First-principles data

Compound, Symmetry, System, Theory, Remark, Result, experiment
MoTe2, -, "As at the Te position in a sheet, 4.17% As substitution", WC, -, computed widest gap near the Fermi level 1.030 eV; computed gap between filled and empty levels 0.000 eV, -
(110) TiRuTe surface, "F-43m, no. 216", 10.7-Å-thick slab, DFT (r2SCAN), -, electron affinity 3.70 eV, -
Th2Al, "I4/mcm, no. 140", -, PET-MAD-S 1.6 (machine-learned potential), -, shear modulus (Hill average) 24.45 GPa; Young's modulus (Hill average) 64.08 GPa; elastic constant C11 83.91 GPa; elastic constant C12 50.13 GPa; elastic constant C13 38.30 GPa; elastic constant C33 86.09 GPa, -
ZrO2, P42/nmc, "(101) surface, 11.8 Å film", DFT (PBEsol), -, ionization potential 6.83 eV, -
BN, P-6m2, "sheet, 2 layers", HSE06@PBE, doubtful, ionization potential 6.68 eV, -
LiMg14Sn, "Amm2, no. 38", -, DFT (PBEsol), -, density of states within about 0.4 eV of the Fermi level 0.404 states/eV per atom, -
Zr4Al2CN, P-3m1, "neutral Zr vacancy (next to 3 C), 32-atom cell, from the pure elements", DFT (PBEsol), -, defect formation energy 5.91 eV, -
LaCuSbO, P4/nmm, "(100) surface, 8.2 Å film", DFT (PBE), -, density of states within about 0.2 eV of the Fermi level 0.382 states/eV per atom, -
TaNbCN, "Cm, no. 8", -, MACE-MPA-0 (machine-learned potential), -, energy of formation -0.60 eV per atom, -
ordered Ge0.25Si0.75, "Amm2, no. 38", "neutral Ge on the Si site (next to 4 Si), biaxial ε∥ = +0.75% on (11-20), 32 atoms/cell", GFN1-xTB (tight binding), -, computed gap between filled and empty levels 0.000 eV, -
ilmenite (TiFeO3), -, "(0001) surface, 9.2-Å-thick slab", HSEsol, -, net moment 0.80 μB per atom, -
(110) body-centered cubic K surface, -, 3.7-Å-thick slab, DFT (PBE), "doubtful: the k-mesh, or the interpolation on it, may be too coarse", work function 2.46 eV, "work function = 2.39 eV (single crystal, (110) face)"
(100) Hf3ZrTi2N6 surface, "C2/m, no. 12", 4.7-Å-thick slab, DFT (r2SCAN), -, mean distance to the nearest neighbour 2.140 Å; distance between the film's outermost nuclei 3.147 Å; shortest distance between two atoms 2.057 Å, -
MgNi2O4, "I4_1/a, no. 88", "In at the Mg position, 1 in every 4 substituted", mBJ, -, net spin moment of the cell 9 μB; largest spin moment on one atom 1.308 μB, -
RuO2, -, "thin film exposing the (100) face, around 9 Å in thickness", DFT (PBEsol), -, lattice constant a 3.094 Å; lattice constant b 4.466 Å; mean distance to the nearest neighbour 1.911 Å; height between the outermost atoms 8.637 Å, -
SrCu2O3, "Cmmm, no. 65", -, DFT (r2SCAN), -, density of states within about 0.2 eV of the Fermi level 0.304 states/eV per atom, -
(001) orthorhombic ZnSb surface, "Pbca, no. 61", 12.1-Å-thick slab, HSE06@PBE, -, computed smallest direct gap 1.095 eV, -
Mg3Hf3Tl2, "Amm2, no. 38", -, DFT (LDA), -, lattice constant a 4.910 Å; lattice constant b 6.319 Å; lattice constant c 10.63 Å, -
ordered Sc0.25In0.25Al0.5N, "R-3m, no. 166", -, DFT (PBE), -, lattice constant a 3.079 Å; lattice constant c 30.24 Å, -
Ba2BiPbO6, "C2/m, no. 12", -, MACE-MPA-0 (machine-learned potential), -, shear modulus (Hill average) 31.91 GPa; Young's modulus (Hill average) 86.39 GPa; highest zone-centre vibration of the computed cell 453.1 cm⁻¹; energy of mixing from BaBiO3 and BaPbO3 in the C2/m structure -9.818 meV/atom; Poisson's ratio (Hill average) 0.353; longitudinal speed of sound in a polycrystal 4.258 km/s, -
In4GaAlP6, "Pm, no. 6", -, DFT (PBE), -, energy of formation -0.31 eV per atom, -
Mo4Re, "C2/m, no. 12", -, DFT (PBEsol), -, volume 15.2 Å³ per atom, -
C, "R-3m, no. 166", "two-dimensional (2D) nanosheet, 1 monolayer", PBE+D2, -, cleavage energy 0.33 J/m², -
BaBrI, -, "neutral I vacancy in a sheet, 36-atom cell", PBE+D3(BJ), -, net spin moment of the cell 1 μB; largest spin moment on one atom 0.330 μB, -